Computed values

We ran DFT (r2SCAN) on GaSb (F-43m) with O replacing 1.56% of the Sb atoms (2.7×10²⁰ cm⁻³) (neutral dopants periodically arranged on sites of 3m symmetry, undoped lattice constants from r2SCAN+rVV10) (remark: not checked against measurements; another form is close in energy, and other methods may prefer it) and found that its avg. NN bond length at the O atom is 2.362 Å, its minimum nearest-neighbour distance of O is 2.010 Å, its d_max(O–NN) is 3.420 Å, its off-centre displacement of oxygen is 0.54 Å, its average distance from the original host atom to its nearest neighbors before substitution is 2.643 Å and its calculated shift in band-gap energy when only the dopants' lattice strain is included is 0.051 eV.
We ran DFT (r2SCAN) on GaP (F-43m) with O replacing 3.12% of the P atoms (7.7×10²⁰ cm⁻³) (periodic impurity array (q = 0), undoped r2SCAN latt. params., site sym. -43m) (remark: not checked against measurements) and found that its avg. NN bond length at the O atom is 2.150 Å, its off-centre displacement of oxygen is 0.00 Å and its average distance from the original host atom to its nearest neighbors before substitution is 2.361 Å.